Task: estimate the scalar-relativistic r2SCAN result for a single gas-phase pair of neutral Ca and Sn atoms (lowest electronic state found, positive when Sn carries the partial positive charge).
Answer: dipole moment at R = 0.25 Å 1.98 D, dipole moment at R = 0.3 Å 3.58 D, dipole moment at R = 0.35 Å 2.07 D, dipole moment at R = 0.4 Å -3.09 D, dipole moment at R = 0.45 Å -3.41 D and dipole moment at R = 0.5 Å -3.45 D

Task: estimate the scalar-relativistic r2SCAN result for a single gas-phase pair of neutral Li and Ne atoms (lowest electronic state found, positive when Ne carries the partial positive charge).
Answer: dipole moment at R = 0.6 Å 1.45 D, dipole moment at R = 0.7 Å 2.18 D, dipole moment at R = 0.8 Å 2.35 D, dipole moment at R = 0.9 Å 2.45 D, dipole moment at R = 1 Å 2.54 D and dipole moment at R = 1.1 Å 2.61 D

Q: What does ωB97M-V without VV10//ωB97X-D3(BJ) give for gaseous SiH2Me (name: dihydrido(methyl)silicon)?
A: The dipole moment is 0.87 D.

Task: estimate the scalar-relativistic r2SCAN result for a single gas-phase pair of neutral Si and Cd atoms (lowest electronic state found, positive when Cd carries the partial positive charge).
Answer: dipole moment at R = 0.2 Å -0.50 D, dipole moment at R = 0.25 Å -1.56 D, dipole moment at R = 0.3 Å -1.06 D, dipole moment at R = 0.35 Å -0.90 D, dipole moment at R = 0.4 Å -0.87 D and dipole moment at R = 0.45 Å -0.32 D

Task: estimate the rev-vdW-DF2 result for gaseous Ga2(C4H7O3)2(Me)4 (C4H7O3 has SMILES COC(=O)C(C)[O-]) (from the crystal with space group P21/c, 2 formula units per primitive cell).
Answer: dipole moment 0.00 D, lowest ω$_{harm}$ 20 cm^-1, mean Ga-O bond length 2.021 Å and mean Ga-C bond length 1.968 Å

Q: What does scalar-relativistic r2SCAN give for an isolated pair of neutral B and Rb atoms (lowest electronic state found, positive if the Rb end is positive)?
A: The dipole moment at R = 0.4 Å is -0.94 D, the dipole moment at R = 0.45 Å is -0.95 D, the dipole moment at R = 0.5 Å is -0.96 D, the dipole moment at R = 0.6 Å is -0.99 D, the dipole moment at R = 0.7 Å is 2.25 D and the dipole moment at R = 0.8 Å is 3.18 D.

Q: What does ωB97M-V without VV10//ωB97X-D3(BJ) give for gaseous AlH2(NHtBu) (name: (tert-butylamido)dihydridoaluminium)?
A: The dipole moment is 1.36 D.

Q: What does ωB97M-V without VV10//ωB97X-D3(BJ) give for gaseous AsCl2(OtBu) (name: (tert-butoxy)dichloroarsine)?
A: The dipole moment is 2.10 D.

Q: What does scalar-relativistic r2SCAN give for a single gas-phase pair of neutral P and Ca atoms (lowest electronic state found, positive when Ca carries the partial positive charge)?
A: The dipole moment at R = 0.15 Å is -0.63 D, the dipole moment at R = 0.2 Å is 0.13 D, the dipole moment at R = 0.25 Å is 0.83 D, the dipole moment at R = 0.3 Å is 0.22 D, the dipole moment at R = 0.35 Å is 3.50 D and the dipole moment at R = 0.4 Å is 3.70 D.

Q: What does ωB97X-D3(BJ) give for gaseous Ti(CH3)Cl2?
A: The dipole moment is 1.80 D.

Task: estimate the ωB97X-D3(BJ) result for gaseous NiHCl3 (remark: a species has a lower, rearranged form).
Answer: dipole moment 1.13 D

Task: estimate the scalar-relativistic r2SCAN result for a single gas-phase pair of neutral B and Ni atoms (lowest electronic state found, positive when Ni carries the partial positive charge).
Answer: dipole moment at R = 0.8 Å -0.45 D, dipole moment at R = 0.9 Å -0.37 D, dipole moment at R = 1 Å -0.18 D, dipole moment at R = 1.1 Å 0.10 D, dipole moment at R = 1.2 Å 0.41 D and dipole moment at R = 1.3 Å 0.73 D

Task: estimate the ωB97M-V without VV10//ωB97X-D3(BJ) result for gaseous Co(O2CH) (name: (formato)cobalt).
Answer: dipole moment 2.86 D

Q: What does PBE0-D3(BJ) give for gaseous Cu(nacnac)(OH2) (nacnac: N,N'-dimethyl-2,4-pentanediiminato)?
A: The dipole moment is 3.68 D, the energy of the highest occupied molecular orbital is -4.71 eV, the calculated ΔE$_{HOMO}$-LUMO is 3.74 eV, the zero-point vibrational energy is 570.2 kJ mol⁻¹, the standard molar entropy at 298 K is 519 J/(mol K) and the strongest infrared absorption peak, harmonic wavenumber is 1538 cm^-1.

Q: What does PBE0-D3(BJ) give for gaseous BCl2(NHiPr)?
A: The dipole moment is 3.21 D, the energy of the highest occupied molecular orbital is -7.87 eV, the calculated ΔE$_{HOMO}$-LUMO is 7.53 eV, the zero-point vibrational energy is 312.1 kJ mol⁻¹, the standard molar entropy at 298 K is 387 J/(mol K) and the strongest infrared absorption peak, harmonic wavenumber is 1540 cm^-1.

Q: What does scalar-relativistic r2SCAN give for a single gas-phase pair of neutral Al and Sn atoms (lowest electronic state found, positive when Sn carries the partial positive charge)?
A: The dipole moment at R = 1.2 Å is -0.39 D, the dipole moment at R = 1.3 Å is -0.44 D, the dipole moment at R = 1.4 Å is -0.50 D, the dipole moment at R = 1.5 Å is -0.58 D, the dipole moment at R = 1.6 Å is -0.67 D and the dipole moment at R = 1.8 Å is -0.86 D.